DFT results

Within HSE06, the (100) surface of Fe5Ga (space group Cmmm) (3.9 Å film) is found to have a net magnetic moment μ of 2.49 μ_B/atom.
a cubic CuMn4S8(001) slab (space group F-43m) (13.8 Å thick film) was studied in PBEsol (remark: not the ground state; doubtful), where its net magnetic moment μ equals 0.16 μ_B/atom.
Within BEEF-vdW, orthorhombic Ni4PtCo2 (space group Imm2) is found to have a net magnetic moment μ of 0.90 μ_B/atom.
Within HSE06, a tetragonal Pt3Co(100) slab (space group I4/mmm) (3.8 Å thick film) is found to have a net magnetic moment μ of 0.82 μ_B/atom.
The (110) surface of NbVMn2 (space group P4/mmm) (4.1 Å film) was studied in r2SCAN (remark: doubtful), where its net magnetic moment μ equals 0.61 μ_B/atom.
Within SOGGA, the (11-20) surface of MoRhCo2 (space group P3m1) (8.0 Å film) is found to have a net magnetic moment μ of 0.87 μ_B/atom.
Within HSE06, the (0001) surface of Fe6Co (space group R-3m) (11.3 Å film) is found to have a net magnetic moment μ of 2.70 μ_B/atom.
cubic CrNaF6 (space group Fm-3m) was studied in HSE06, where its net magnetic moment μ equals 0.12 μ_B/atom.
A slab cut parallel to the (010) plane of Fe2P2O7 (ca. 12 Å thick, outermost iron exchanged for cobalt) was studied in HISS, where its net magnetic moment μ equals 0.67 μ_B/atom.
Within HLE17, a sheet of CrSeI (space group Pmmn) (3 layers) is found to have a net magnetic moment μ of 1.00 μ_B/atom.
a tetragonal PdFeZr2(110) slab (space group P4/mmm) (4.5 Å thick film) was studied in r2SCAN, where its net magnetic moment μ equals 0.10 μ_B/atom.
Within r2SCAN, orthorhombic Ni3Fe2Hf (space group Imm2) is found to have a net magnetic moment μ of 1.05 μ_B/atom.
A nanosheet of monoclinic CrTa2S5Se (space group Cm) (1 monolayer) was studied in r2SCAN, where its net magnetic moment μ equals 0.22 μ_B/atom.
Within PBEsol+SOC, tetragonal NbGdO4 (space group I41/a) is found to have a net magnetic moment μ of 1.16 μ_B/atom.
Within HSE06, a slab cut parallel to the (100) plane of NiSr2O3Cl (ca. 8 Å thick, outermost nickel exchanged for cobalt) is found to have a net magnetic moment μ of 0.36 μ_B/atom.
The (10-10) surface of Fe3Al2Si (space group P63/mmc) (8.3 Å film) was studied in HSE06, where its net magnetic moment μ equals 1.20 μ_B/atom.
an orthorhombic LuGdO3(001) slab (space group Pnma) (11.2 Å thick film) was studied in HSE06, where its net magnetic moment μ equals 1.40 μ_B/atom.
Within r2SCAN, a tetragonal CoIrGe2(110) slab (space group P4/mmm) (4.1 Å thick film) is found to have a net magnetic moment μ of 0.39 μ_B/atom.
The (101) surface of Ti4NbGa3 (space group I4/mcm) (9.0 Å film) was studied in HSE06, where its net magnetic moment μ equals 0.49 μ_B/atom.
Within r2SCAN, a ThCr2Si2-type Co2RbSe2(100) slab (7.6 Å thick film) is found to have a net magnetic moment μ of 0.96 μ_B/atom.
The (100) surface of HoTiGe (space group P4/nmm) (4.0 Å film) was studied in PBEsol, where its net magnetic moment μ equals 1.53 μ_B/atom.
The (110) surface of Ba2FeBiO6 (space group Fm-3m) (8.7 Å film) was studied in PBEsol (remark: not the ground state), where its net magnetic moment μ equals 0.37 μ_B/atom.
The (010) surface of SrAgCrTe3 (space group P21/m) (4.2 Å film) was studied in r²SCAN+rVV10, where its net magnetic moment μ equals 0.50 μ_B/atom.
Within PBEsol+U, orthorhombic FeCdCs4F8 (space group Cmmm) is found to have a net magnetic moment μ of 0.29 μ_B/atom.
Within r2SCAN, a hexagonal CoRu2Mo(11-20) slab (space group P-6m2) (5.4 Å thick film) is found to have a net magnetic moment μ of 0.95 μ_B/atom.
a monoclinic MnInF3(100) slab (space group C2/m) (16.2 Å thick film) was studied in HISS (remark: not the ground state), where its net magnetic moment μ equals 1.00 μ_B/atom.
Within optPBE-vdW, a hexagonal NiRbBr3(10-10) slab (space group P63/mmc) (12.5 Å thick film) (remark: not the ground state) is found to have a net magnetic moment μ of 0.40 μ_B/atom.
a monoclinic Cr3Zn2O8(100) slab (space group C2/m) (9.5 Å thick film) was studied in LDA, where its net magnetic moment μ equals 0.46 μ_B/atom.
Within PBEsol, tetragonal NbTbBa2O6 (space group I4/m) is found to have a net magnetic moment μ of 0.60 μ_B/atom.
Within r2SCAN, monoclinic Cu2AuAgF12 (space group C2) is found to have a net magnetic moment μ of 0.00 μ_B/atom.
A (010) film of Ir2MnTe6 (about 8 Å thick (on the ordered crystal's own axes)) was studied in PBEsol, where its net magnetic moment μ equals 0.27 μ_B/atom.
monoclinic Sn3V2Te10 (space group C2/m) was studied in MVS, where its net magnetic moment μ equals 0.16 μ_B/atom.